Calculated properties

Task: estimate the r2SCAN result for Na3Dy3PaS8 (R-3m).
Answer: μ_net without 4f moments 1 μB per formula unit and magnetisation excluding the 4f contribution 0.032 T

Task: estimate the r2SCAN result for SmCoSi (P4/nmm).
Answer: μ_net without 4f moments 0.00 μB per formula unit

Task: estimate the r2SCAN result for Fe2PrGe2 (I4/mmm, #139).
Answer: μ_net without 4f moments 5.39 μB per formula unit, magnetisation excluding the 4f contribution 0.71 T and P(E_F) in % without 4f magnetic moments -35

Task: estimate the r2SCAN result for FeTbSi (P4/nmm, #129).
Answer: μ_net without 4f moments 0.00 μB per formula unit